When H interstitial defect in a low-density amorphous InGaZnO4 network (5.53 g cm⁻³) (simulation cell of 168 atoms, sample ID 2, Fermi level at the conduction band bottom, energies vs. ½H2) is calculated with HISS (remark: a learned potential made the glass; the activation energy is too high, to judge by measurements), the lowest formation energy plus long-range migration barrier (charge +1) is 0.67 eV.